When the gas-phase reaction WOCl₃F + HCl → WOCl₄ + HF is calculated with ωB97X-D3(BJ), the R_W–F (reacting bond in reactant 1) is 1.86 Å, the W–F Mayer bond order in the first reactant (reacting bond) is 0.99, the Hirshfeld stockholder charge of the first reactant's tungsten atom is 0.76 e, the H–Cl interatomic distance for the bond undergoing reaction in the second reactant is 1.28 Å and the BO_Mayer(H–Cl) of the reacting bond in reactant 2 is 0.99.